Calculated properties

* tetragonal HfPtPd$_{2}$ [P4/mmm]: HSEsol+SOC density of states within about 0.2 eV of the Fermi level 0.086 states/eV per atom
* tetragonal ordered Rb$_{0.5}$K$_{0.5}$CaAs [P4mm]: HSE06 mean electron mass 0.24 electron masses
* cubic FeNi$_{7}$ [Fm$\bar{3}$m]: PBEsol+DMFT largest lasting moment of a d shell in the paramagnet 2.649 μB, largest instantaneous moment of a d shell 2.849 μB
* AuInI4 [I-4]: MACE-MPA-0 (machine-learned potential) volume 46.7 Å³ per atom